Computed values

We ran hybrid DFT (HSE06) on KCsGe2 (space group P23, No. 195) and found that its computed least direct gap is 1.34 eV.